r²SCAN + Boltzmann transport with electron-phonon scattering gives B2 MgAg in Pm-3m (remark: this method missed its lab check) a phonon-limited electrical resistivity at 295 K of 3.67 μΩ cm and an electron mean free path λ at 295 K, from the ρλ product and the phonon-limited resistivity of 25.2 nm. PBEsol predicts that an ordered alloy with Al substituting for 1 of 4 Ga atoms in gallium(III) nitride (GaN) in P63mc (wurtzite-derived Ga3AlN4 cell in P3m1, no net charge, (0001) planes fully occupied by aluminum, shear loading along [-12-10] on (10-10), relaxed so that only the applied shear stress remains) has a Cauchy shear stress τ under 1.4% shear deformation of 1.55 GPa, a Cauchy shear stress τ under 3.5% shear deformation of 3.86 GPa, a Cauchy shear stress τ under 7% shear deformation of 7.54 GPa, a Cauchy shear stress τ under 10.5% shear deformation of 10.9 GPa, a Cauchy shear stress τ under 14% shear deformation of 13.8 GPa and a Cauchy shear stress τ under 17.5% shear deformation of 16.2 GPa.